First-principles data

According to HSE06 hybrid DFT, antifluorite Li2Te has a computed minimum vertical gap between the valence and conduction bands of 3.98 eV.